Computed values

| Formula | Space group | Functional | Bulk modulus [GPa] |
|---|---|---|---|
| Sn$_{2}$GeTeSe$_{3}$ | Cm, no. 8 | DFT-LDA | 51 |
| ordered Sr$_{0.5}$Ca$_{1.5}$Si$_{0.5}$Ge$_{0.5}$ | Pm, no. 6 | PET-OMat-S+D3(BJ) (machine-learned potential) | 37 |
| Li$_{2}$CdSiS$_{4}$ | I$\bar{4}$, no. 82 | GGA-PBEsol | 43 |
| YHfNi$_{2}$Al$_{4}$ | Amm2, no. 38 | PET-OMat-S (machine-learned potential) | 109 |
| Y$_{4}$PdZn$_{2}$Al | R$\bar{3}$m, no. 166 | PET-OMat-S (machine-learned potential) | 67 |
| YHfCoAs2 | P63mc | GGA-PBEsol | 124 |
| BaMgAsH | P3m1, no. 156 | GGA-PBEsol | 40 |
| Ag$_{5}$Sn | C2/m, no. 12 | PET-OMat-S (machine-learned potential) | 80 |
| Ca$_{2}$IrZn$_{6}$ | P$\bar{3}$m1, no. 164 | PET-OMat-S (machine-learned potential) | 64 |
| Y$_{7}$Ni$_{2}$TeSe | Imm2, no. 44 | PET-OMat-S (machine-learned potential) | 60 |
| La$_{2}$IrRh$_{2}$Hg | C2/m, no. 12 | PET-MAD-S 1.6 (machine-learned potential) | 121 |
| Sc2Pd2Sn | R-3m | MACE-MPA-0 (machine-learned potential) | 90 |
| SrGeF$_{6}$ | R$\bar{3}$m, no. 166 | PET-MAD-S 1.6 (machine-learned potential) | 66 |
| Pt$_{4}$Pd$_{3}$Sb | I4/mmm, no. 139 | PET-OMat-S (machine-learned potential) | 184 |
| Co$_{2}$FeAl | I4/mmm, no. 139 | r²SCAN | 203 |
| K2LiHgF6 | Fm-3m | GGA-PBEsol | 46 |
| Sc$_{2}$Zn | I4/mmm, no. 139 | GGA-PBEsol | 70 |
| BSi$_{2}$As | I$\bar{4}$2d, no. 122 | GGA-PBEsol | 111 |
| Co$_{8}$Al | I4/mmm, no. 139 | EAM (force field) | 153 |
| ordered SnS$_{0.5}$Se$_{1.5}$ | P$\bar{1}$, no. 2 | PET-OMat-S+D3(BJ) (machine-learned potential) | 38 |
| LaZnGe$_{2}$ | Cmcm, no. 63 | SevenNet-l3i5 (machine-learned potential) | 73 |
| Cs$_{2}$ZnSnSe$_{4}$ | I$\bar{4}$2m, no. 121 | PET-OMat-S (machine-learned potential) | 17 |
| Al4NP3 | R3m | MACE-MPA-0+D3(BJ) (machine-learned potential) | 106 |
| Y$_{2}$CoInGa | Cm, no. 8 | PET-OMat-S (machine-learned potential) | 67 |
| La4YSe5 | I4/m | SevenNet-l3i5 (machine-learned potential) | 74 |
| Cs$_{2}$PdS$_{2}$ | Immm, no. 71 | DFT-LDA | 42 |
| Zr$_{4}$CS | P2/m, no. 10 | SevenNet-l3i5 (machine-learned potential) | 125 |
| Sc2Mn2FeCo3C2 | Fmmm | PET-OMat-S (machine-learned potential) | 184 |
| CaLa2Ni2 | Cmmm | MACE-MPA-0 (machine-learned potential) | 37 |
| PtIn$_{4}$Ga | P4/mmm, no. 123 | GGA-PBEsol | 68 |
| TiNi$_{2}$ | P6$_{3}$/mmc, no. 194 | GGA-PBEsol | 203 |
| Ho$_{2}$SbO$_{2}$ | I4/mmm, no. 139 | MACE-MPA-0 (machine-learned potential) | 85 |